First-principles data

Task: estimate the DFT (r2SCAN) result for Rb₃Cr₃Te₅S (No. 8).
Answer: E_f -0.84 eV per atom

Q: What does SevenNet-0 (machine-learned potential) give for Sr3ZnO (Pm-3m)?
A: The E_f is -1.23 eV per atom.